Computed values

Within MS2, Pb2ScBiSn2O9 (space group Cmmm, #65) (remark: doubtful: it includes the strain energy of another functional's geometry) is found to have a ΔHf of -1.82 eV per atom. RhCu4Ag4 (space group I4/mmm, #139) was studied in PBEsol, where its volume per atom equals 14.0 Å³/atom. Tl2TeO2F4 (space group I4/m, #87) was studied in r2SCAN, where its elastic modulus C44 equals -2.23 GPa. Within r2SCAN+rVV10, SrRuO3 (space group I4/mcm, #140) (at a pressure of 4.5 GPa) is found to have a net magnetic moment μ of 0.40 μB per atom. In the lab, SrRuO3 (orthorhombic perovskite, Pnma) at ambient pressure shows a saturation moment per atom of 0.28 μB. Within r2SCAN+D3(BJ), C20H16Cl4Cu4P4 (space group P-1) is found to have a lowest zone-center optical phonon frequency (negative if imaginary) of 33.90 1/cm. CrMnSb2O8 (space group Cmmm, #65) ([010], [100] shear strain component = +0.75%) was studied in PBEsol, where its N(E) within ~0.4 eV of EF equals 0.248 states/eV per atom, its spin polarisation in the vicinity of the Fermi level equals 58.76 %, its largest local spin magnetic moment μ_spin equals 3.047 μ_B, its energy relative to the unstrained structure equals 0.078 meV atom⁻¹ and its σ_shear equals 0.299 GPa. Within v2-sregTM, Rb2UBr6 (space group Fm-3m, #225) ((001) biaxial strain, ε = +4.5%) is found to have a net magnetic moment μ of 0.22 μB per atom. Within HSE06, VMnPt4Al2 (space group P4mm, #99) is found to have a N(E) within ~0.4 eV of EF of 0.225 states/eV per atom and a largest local spin magnetic moment μ_spin of 4.246 μ_B.